Calculated properties

With HSE06 ΔSCF on r2SCAN+rVV10 geometries, we obtain for a surface Hf atom (bonded to 5 O and F, and to C of the adsorbate; 3.3 Å below the adsorbate-free surface's top heavy atom) beside intact adsorbed GaMe3 on amorphous HfO2 with 6.7 F per nm² (coverage 0.84 per nm²) (remark: its lab check passed, but had no case like this; one small patch, and a learned potential made the glass; the surface is metastable, as it has a lower form; less sure for a transition metal in a compound) a Hf 4f7/2 CLS relative to the substrate component of 0.82 eV.